Crystal & Space group & System & Functional & Remark & Result \\
\hline
the reaction MoH2* → MoH* + H* on Mo(111) & - & - & harmonic transition-state theory on rev-vdW-DF2 & this method missed its lab check on barriers & log10 of the forward rate constant in s⁻¹ (200 °C) 10.2; log10 of the forward rate constant in s⁻¹ (300 °C) 10.7; log10 of the forward rate constant in s⁻¹ (400 °C) 11.1; log10 of the backward rate constant in s⁻¹ (300 °C, per site at unit coverages) 11.6 \\
isolated neutral Ag–Cs atom pair & - & lowest electronic state found, spin-unrestricted & scalar-relativistic Hartree-Fock & unlike r2SCAN's & net number of unpaired spins (0.5 Å apart) 2; net number of unpaired spins (0.6 Å apart) 4; net number of unpaired spins (0.8 Å apart) 4; net number of unpaired spins (0.9 Å apart) 2 \\
interstitial oxygen in amorphous indium gallium zinc oxide (In:Ga:Zn = 4:1:1) & - & at a site where it rests at charge 0 as a peroxide ion, with O bonded to In at 2.21 Å, In at 2.24 Å, and O bonded to In at 2.16 Å, In at 2.19 Å, In at 2.36 Å, Fermi level at the conduction band minimum, against ½O2 & DD-PBE0 & a learned potential made the glass; not checked against measurements, and a related check on crystals missed; a single hole may be bound too weakly; one site in one model; includes a lasting rearrangement of the glass & formation energy (charge -1) 0.22 eV \\
a-Al$_2$O$_3$ with an OH site density of 7.2 sites/nm² & - & reaction [C5H5N]* + MoO2Cl2 → [C5H5N]·MoO2Cl2 at a full inhibitor layer of pyridine (bound by pyridine → pyridine*; 0.9 per nm²), 1.11 nm² cell, gas at 10 Pa & transition-state theory on rev-vdW-DF2//r²SCAN+rVV10 & not checked against measurements; one patch of a glass that a learned potential made; the slab has a lower form; with estimated vibrations & log10 of the net rate per site in s⁻¹, ignoring competing reactions (250 °C) -2.8; log10 of the net rate per site in s⁻¹, ignoring competing reactions (400 °C) -2.1; log10 of the net rate per site in s⁻¹, ignoring competing reactions (550 °C) -1.7 \\
gaseous Si(iPr)F3 & - & name: trifluoro(isopropyl)silane & B2GP-PLYP-D3(BJ)//ωB97X-D3(BJ) & not checked against measurements; the ion is at best metastable & anion vertical detachment energy 1.59 eV \\
cubic Al & Fm$\bar{3}$m & free-standing (110) slab, 0.71 nm thick,, 5 atomic layers, 300 K, current along [001] & RPBE on rescaled r²SCAN geometries & not checked against measurements & ballistic conductance per width 9.17 G₀/nm; ballistic conductance per cross-sectional area 0.989 ×10¹⁵ S/m²; ratio to the bulk's ballistic conductance per area 0.647; ratio to the bulk's conductivity (at the same constant relaxation time) 0.585 \\
isolated neutral Ag–Au atom pair & - & lowest electronic state found, head-on collision, by centre-of-mass energy & scalar-relativistic r²SCAN & not checked against measurements & distance of closest approach (at 1000 eV) 0.749 Å; distance of closest approach (at 3000 eV) 0.551 Å \\
gas-phase reaction SiMe3(NC4H8) + H2O → SiMe3(OH) + pyrrolidine & - & NC4H8: pyrrolidino & ωB97M-V//PBE0-D3(BJ) & not checked against measurements; the barrier from the reactants' complex may be much higher & activation enthalpy at 298 K (one step, from separated reactants) 77.1 kJ/mol; Gibbs energy of activation at 298 K and 1 bar (one step, from separated reactants) 126 kJ/mol; Gibbs energy of activation at 500 K and 1 bar (one step, from separated reactants) 160 kJ/mol; Gibbs energy of activation at 700 K and 1 bar (one step, from separated reactants) 192 kJ/mol \\